Calculations on V3Mn3Si2 (space group R32) with DFT-r2SCAN yield a total magnetic moment per atom of 0.32 μB/atom.
With strained cells' levels (r²SCAN, without spin-orbit coupling), we obtain for Ag2SiTe3 (space group Cc) (temperature: 600, bands: hse06, carriers: holes, doping: 19) a valence-band deformation potential of 2.3 eV.
With DD-RSH-CAM, we obtain for Na6BeO4 (space group P63mc) a theoretical smallest vertical gap relative to the band gap Eg, both from DD-RSH-CAM of 0.00 eV.
Calculations on the (20-21) surface of Hf2BAs (space group P63/mmc) with DFT-r2SCAN yield a surface formation energy of 1.93 J m-2.
Calculations on CuSc2AsS2 (space group R3m) with DFT-r2SCAN yield a calculated density of 4.27 g/cc, an E_hull (compound itself excluded from the hull) of 61 meV atom⁻¹ and a cohesive energy per atom of 4.97 eV/atom.
Calculations on a (11-3)-oriented surface of Gd3Y13O24 (space group P1) with DFT-r2SCAN yield a surface formation energy of 1.07 J m-2.
With DFT-r2SCAN, we obtain for Ac2Ti2O7 (space group Cmc21) an E_hull (compound itself excluded from the hull) of -23 meV atom⁻¹.
With HSE06 with spin-orbit coupling where it matters, at 300 K, we obtain for Be3Sn2P4Se (space group I-4m2) a density of states effective mass for electrons mde with the HSE06 hybrid functional of 0.95 m₀.
With strained cells' levels (r²SCAN, without spin-orbit coupling), we obtain for chalcopyrite ZnSiSb2 (temperature: 600, bands: hse06, carriers: electrons, doping: 19) a CBM deformation potential E_def of 3.5 eV.
Calculations on TaW8 (space group I4/mmm) with DFT-r2SCAN yield a ΔHf of -0.05 eV/atom.
With DFT-HSE06, we obtain for ScAlO3 (space group Pnma) a theoretical Eg^dir of 6.33 eV.
With DFT-r2SCAN, we obtain for ZnAl2SnN4 (space group I-4) a G of 99 GPa and an elastic modulus (E) of 252 GPa.
Calculations on HgCd2SeS2 (space group I-4m2) with r²SCAN+rVV10 yield a bulk modulus B of 59 GPa.
Calculations on BaGeAs2 (space group I-42d) (temperature: 300) with HSE06+D3 yield a proportion of heat-carrying phonon scattering due to 4-phonon interactions at 300 K (Peierls-Boltzmann equation, HSE06 hybrid functional) of 13.6 % and a phonon MFP at 50% of cumulative κL at 300 K from the HSE06 Boltzmann transport equation of 6.5 nm.
With r²SCAN+rVV10, we obtain for LiBeAl3(NO2)F13 (space group R3m) a total magnetic moment per atom of 0.00 μB/atom.
Calculations on Ge10Te3 (space group Im-3) with r²SCAN+rVV10 yield a theoretical band gap of 0.27 eV.